{"compound": "V_O with SH added, near the amorphous SiO2/amorphous InGaZnO4 interface", "system": "1.3 angstroms inside the InGaZnO4 (amorphous) from interface 1", "method": "HISS", "remark": "one site in one model; a metastable level in HSE06; the passivant doesn't stay bonded at the defect; includes a wider rearrangement of the stack; an unsure charge correction; the same calculation in HSE06 missed its lab check", "transition level above valence band of amorphous InGaZnO4 (+4/+3) [eV]": 1.30}